We ran rev-vdW-DF2 on Ta7Mo (space group R-3m) and found that its density of states within about 0.2 eV of the Fermi level is 1.119 states/eV per atom.

We ran optB86b-vdW on ScAu4 (space group I4/m) and found that its density of states within about 0.2 eV of the Fermi level is 0.289 states/eV per atom.

When the (100) surface of BaPd2InGe (space group P4/nmm) (9.0 Å film) is calculated with r2SCAN (remark: doubtful), the density of states within about 0.2 eV of the Fermi level is 0.706 states/eV per atom.

We ran r2SCAN+D3(BJ)-ATM+SOC on LaGeI (space group P-3m1) and found that its density of states within about 0.2 eV of the Fermi level is 0.316 states/eV per atom.

When a thin (101)-oriented layer of NbPd (slab thickness ca. 9 Å, Miller indices {111} in the underlying cubic lattice, Ta substitution at the outermost Nb positions) is calculated with WC, the density of states within about 0.2 eV of the Fermi level is 0.942 states/eV per atom.

When the (10-10) face of BaRh2In (space group R-3m) (8.0-Å-thick slab) is calculated with HSE06, the density of states within about 0.2 eV of the Fermi level is 0.317 states/eV per atom.

We ran HSEsol on the (001) face of ScPd (space group Cmcm) (8.9-Å-thick slab) and found that its density of states within about 0.2 eV of the Fermi level is 0.625 states/eV per atom.

We ran HSE06 on the (11-20) face of Au6CuSn12 (space group R-3) (12.1-Å-thick slab) and found that its density of states within about 0.2 eV of the Fermi level is 0.387 states/eV per atom.

We ran rev-vdW-DF2 on a thin (101)-oriented layer of Sr2Ag2In (about 9 Å thick, orientation given in the ordered crystal's axes, with barium in place of the outermost strontium) and found that its density of states within about 0.2 eV of the Fermi level is 0.646 states/eV per atom.

We ran HISS on the (10-10) face of PdNiCu2 (space group R-3m) (6.0-Å-thick slab) and found that its density of states within about 0.2 eV of the Fermi level is 0.237 states/eV per atom, its spin polarisation near the Fermi level is -12.66 % and its largest spin moment on one atom is 1.001 μB.

When a thin (101)-oriented layer of HfPt2 (~13 Å thick ({301} of the parent tetragonal lattice), outermost Pt replaced by Ni) is calculated with PBEsol, the density of states within about 0.2 eV of the Fermi level is 0.522 states/eV per atom.

When the (110) face of Ta2VFe (space group P4/mmm) (4.3-Å-thick slab) is calculated with MGGAC, the density of states within about 0.2 eV of the Fermi level is 0.714 states/eV per atom, the spin polarisation near the Fermi level is -34.14 % and the largest spin moment on one atom is 1.736 μB.

We ran rev-vdW-DF2 on the (100) face of TaPd2Cu (space group I4/mmm) (7.7-Å-thick slab) and found that its density of states within about 0.2 eV of the Fermi level is 0.779 states/eV per atom.

We ran r2SCAN on a (100) film of CrRh8 (about 8 Å thick ({110} on the underlying cubic axes), with Au for the outermost Rh) (remark: doubtful) and found that its density of states within about 0.2 eV of the Fermi level is 1.058 states/eV per atom, its spin polarisation near the Fermi level is 26.53 % and its largest spin moment on one atom is 2.795 μB.

We ran PBEsol+SOC on a thin (010)-oriented layer of Zr2O (~8 Å thick, outermost Zr replaced by Ti) and found that its density of states within about 0.2 eV of the Fermi level is 0.740 states/eV per atom, its largest spin moment on one atom is 0.966 μB and its largest orbital moment on one atom, in size is 0.022 μB.

When Fe2Ir5Ni2 (space group C2/m) is calculated with r2SCAN (remark: not the ground state), the density of states within about 0.2 eV of the Fermi level is 0.953 states/eV per atom, the spin polarisation near the Fermi level is -1.56 % and the largest spin moment on one atom is 3.188 μB.